crystal, case, theory, remark, "infrared intensity (per cell, field normal to the surface) [km/mol]"
α-cristobalite SiO₂(101) slab bearing 4.9 single silanols (≡Si-OH) per square nanometer of surface, "band of the bend of OH bonded to Si (mixed with the Si-O stretch of OH bonded to Si; motion of the slab's own bonds; the lower in wavenumber of 2 such; one mode per cell) at the reacting site after the step O-SiMe3* + [AlMe2(OiPr)]2 → O-Al2Me3(OiPr)2* + SiMe4 (earlier: SiMe3(NMe2) binds at O-H and loses NMe2 as HNMe2), 1.6 nm² cell", DFT-PBEsol, not checked against measurements; the product may have lower forms, 16